DFT-r2SCAN gives MgSiF<sub>6</sub> in No. 148 a share of the positive part of the expansion at 300 K that modes with a negative Grüneisen parameter cancel, by r2SCAN of 0.00 %, a mean linear thermal expansion at 300 K in the full quasi-harmonic approximation by r2SCAN of 27.3 10⁻⁶/K, a highest thermal expansion in any direction at 300 K by r2SCAN of 35.8 10⁻⁶/K, a lowest thermal expansion in any direction at 300 K by r2SCAN of 2.4 10⁻⁶/K and a thermal expansion along the least expanding axis at 300 K by r2SCAN of 2.4 10⁻⁶/K.
DFT-r2SCAN gives Ni3In in P63/mmc a share of the positive part of the expansion at 300 K that modes with a negative Grüneisen parameter cancel, by r2SCAN of 0.00 % and a mean linear thermal expansion at 300 K in the full quasi-harmonic approximation by r2SCAN of 13.8 10⁻⁶/K.
DFT-r2SCAN gives Rh<sub>5</sub>CaAs<sub>2</sub> in No. 71 a share of the positive part of the expansion at 300 K that modes with a negative Grüneisen parameter cancel, by r2SCAN of 0.00 %, a mean linear thermal expansion at 300 K in the full quasi-harmonic approximation by r2SCAN of 12.1 10⁻⁶/K and a thermal stress on silicon for each kelvin (from the expansion by r2SCAN) of 2.15 MPa/K.
DFT-r2SCAN predicts that MnPt7 in Fm-3m has a share of the positive part of the expansion at 300 K that modes with a negative Grüneisen parameter cancel, by r2SCAN of 0.00 %, a mean linear thermal expansion at 300 K in the full quasi-harmonic approximation by r2SCAN of 10.3 10⁻⁶/K and a mismatch between 21 × 10⁻⁶/K and the mean linear thermal expansion at 300 K by r2SCAN of 11.4 10⁻⁶/K.
DFT-r2SCAN gives NiCe in No. 63 a share of the positive part of the expansion at 300 K that modes with a negative Grüneisen parameter cancel, by r2SCAN of 27 % and a mean linear thermal expansion at 300 K in the full quasi-harmonic approximation by r2SCAN of 9.7 10⁻⁶/K.
DFT-r2SCAN predicts that Nd<sub>3</sub>Te<sub>4</sub> in No. 139 has a share of the positive part of the expansion at 300 K that modes with a negative Grüneisen parameter cancel, by r2SCAN of 5 % and a mean linear thermal expansion at 300 K in the full quasi-harmonic approximation by r2SCAN of 11.1 10⁻⁶/K.
DFT-r2SCAN predicts that monoclinic NbYO<sub>4</sub> has a share of the positive part of the expansion at 300 K that modes with a negative Grüneisen parameter cancel, by r2SCAN of 0.00 %, a mean linear thermal expansion at 300 K in the full quasi-harmonic approximation by r2SCAN of 10.2 10⁻⁶/K and a thermal pressure coefficient from 300 to 1000 K by r2SCAN of 4.59 MPa/K.
DFT-r2SCAN predicts that NiCoV<sub>6</sub> in No. 200 has a share of the positive part of the expansion at 300 K that modes with a negative Grüneisen parameter cancel, by r2SCAN of 0.00 %, a mean linear thermal expansion at 300 K in the full quasi-harmonic approximation by r2SCAN of 7.2 10⁻⁶/K and a thermal stress on silicon for each kelvin (from the expansion by r2SCAN) of 1.74 MPa/K.
DFT-r2SCAN predicts that D022 NbAl3 in I4/mmm has a share of the positive part of the expansion at 300 K that modes with a negative Grüneisen parameter cancel, by r2SCAN of 0.00 %, a mean linear thermal expansion at 300 K in the full quasi-harmonic approximation by r2SCAN of 8.8 10⁻⁶/K and a thermal stress on silicon for each kelvin (from the expansion by r2SCAN) of 1.92 MPa/K.
DFT-r2SCAN gives Ca<sub>3</sub>Li<sub>4</sub>Si<sub>2</sub>N<sub>6</sub> in No. 12 a share of the positive part of the expansion at 300 K that modes with a negative Grüneisen parameter cancel, by r2SCAN of 0.00 %, a mean linear thermal expansion at 300 K in the full quasi-harmonic approximation by r2SCAN of 12.8 10⁻⁶/K and a thermoelastic relaxation strength at 300 K by r2SCAN of 15.58 parts per thousand.
DFT-r2SCAN predicts that Nb<sub>3</sub>LiO<sub>8</sub> in No. 14 has a share of the positive part of the expansion at 300 K that modes with a negative Grüneisen parameter cancel, by r2SCAN of 0.00 %, a mean linear thermal expansion at 300 K in the full quasi-harmonic approximation by r2SCAN of 10.6 10⁻⁶/K and a thermoelastic relaxation strength at 300 K by r2SCAN of 10.29 parts per thousand.
DFT-r2SCAN gives YCu2Ge2 in I4/mmm a share of the positive part of the expansion at 300 K that modes with a negative Grüneisen parameter cancel, by r2SCAN of 0.00 %, a mean linear thermal expansion at 300 K in the full quasi-harmonic approximation by r2SCAN of 14.6 10⁻⁶/K and a mismatch between 8 × 10⁻⁶/K and the mean linear thermal expansion from 300 to 1000 K by r2SCAN of 6.14 10⁻⁶/K.
DFT-r2SCAN predicts that TiLi<sub>3</sub>KO<sub>4</sub> in No. 2 has a share of the positive part of the expansion at 300 K that modes with a negative Grüneisen parameter cancel, by r2SCAN of 0.00 %, a mean linear thermal expansion at 300 K in the full quasi-harmonic approximation by r2SCAN of 20.1 10⁻⁶/K and a product of Young's modulus and the square of r2SCAN's mean linear expansion at 300 K of 35.1 J/(m³ K²).
DFT-r2SCAN gives GaFe<sub>3</sub>Ge<sub>2</sub> in No. 191 a share of the positive part of the expansion at 300 K that modes with a negative Grüneisen parameter cancel, by r2SCAN of 0.00 %, a mean linear thermal expansion at 300 K in the full quasi-harmonic approximation by r2SCAN of 12.0 10⁻⁶/K and a product of Young's modulus and the square of r2SCAN's mean linear expansion at 300 K of 24.8 J/(m³ K²).
DFT-r2SCAN predicts that GaTi<sub>4</sub>C<sub>2</sub> in No. 63 has a share of the positive part of the expansion at 300 K that modes with a negative Grüneisen parameter cancel, by r2SCAN of 0.00 % and a mean linear thermal expansion at 300 K in the full quasi-harmonic approximation by r2SCAN of 6.9 10⁻⁶/K.
In experiments on AlNi (Pm-3m), the linear thermal expansion coefficient is 15.3 10⁻⁶/K (mean up to 1000 C). DFT-r2SCAN gives B2 AlNi a share of the positive part of the expansion at 300 K that modes with a negative Grüneisen parameter cancel, by r2SCAN of 0.00 %, a mean linear thermal expansion at 300 K in the full quasi-harmonic approximation by r2SCAN of 12.0 10⁻⁶/K and a mismatch between 21 × 10⁻⁶/K and the mean linear thermal expansion at 300 K by r2SCAN of 9.6 10⁻⁶/K.
DFT-r2SCAN gives Cu<sub>2</sub>ThSi<sub>2</sub> in No. 139 a share of the positive part of the expansion at 300 K that modes with a negative Grüneisen parameter cancel, by r2SCAN of 0.00 %, a mean linear thermal expansion at 300 K in the full quasi-harmonic approximation by r2SCAN of 11.6 10⁻⁶/K and a mismatch between 8 × 10⁻⁶/K and the mean linear thermal expansion from 300 to 1000 K by r2SCAN of 3.61 10⁻⁶/K.
DFT-r2SCAN gives Al<sub>2</sub>InSc<sub>2</sub> in No. 127 a share of the positive part of the expansion at 300 K that modes with a negative Grüneisen parameter cancel, by r2SCAN of 0.00 % and a mean linear thermal expansion at 300 K in the full quasi-harmonic approximation by r2SCAN of 15.7 10⁻⁶/K.
DFT-r2SCAN gives Mo<sub>2</sub>Y<sub>2</sub>C<sub>3</sub> in No. 12 a share of the positive part of the expansion at 300 K that modes with a negative Grüneisen parameter cancel, by r2SCAN of 0.00 % and a mean linear thermal expansion at 300 K in the full quasi-harmonic approximation by r2SCAN of 5.9 10⁻⁶/K.
DFT-r2SCAN gives HfTi3B8 in P6/mmm a share of the positive part of the expansion at 300 K that modes with a negative Grüneisen parameter cancel, by r2SCAN of 0.00 % and a mean linear thermal expansion at 300 K in the full quasi-harmonic approximation by r2SCAN of 5.3 10⁻⁶/K.
DFT-r2SCAN predicts that LaFe2P2 in I4/mmm has a share of the positive part of the expansion at 300 K that modes with a negative Grüneisen parameter cancel, by r2SCAN of 0.00 % and a mean linear thermal expansion at 300 K in the full quasi-harmonic approximation by r2SCAN of 11.6 10⁻⁶/K.
Experimentally, Nd3S4 (I-43d) has a linear thermal expansion coefficient of 14.5 10⁻⁶/K. DFT-r2SCAN predicts that Nd<sub>3</sub>S<sub>4</sub> in No. 139 has a share of the positive part of the expansion at 300 K that modes with a negative Grüneisen parameter cancel, by r2SCAN of 3 % and a mean linear thermal expansion at 300 K in the full quasi-harmonic approximation by r2SCAN of 9.1 10⁻⁶/K.
DFT-r2SCAN gives Ni<sub>2</sub>CoTi in No. 38 a share of the positive part of the expansion at 300 K that modes with a negative Grüneisen parameter cancel, by r2SCAN of 0.00 %, a mean linear thermal expansion at 300 K in the full quasi-harmonic approximation by r2SCAN of 10.7 10⁻⁶/K and a thermal stress on silicon for each kelvin (from the expansion by r2SCAN) of 2.72 MPa/K.
DFT-r2SCAN predicts that NiCoSi in No. 62 has a share of the positive part of the expansion at 300 K that modes with a negative Grüneisen parameter cancel, by r2SCAN of 0.00 %, a mean linear thermal expansion at 300 K in the full quasi-harmonic approximation by r2SCAN of 10.9 10⁻⁶/K and a thermal stress on silicon for each kelvin (from the expansion by r2SCAN) of 2.73 MPa/K.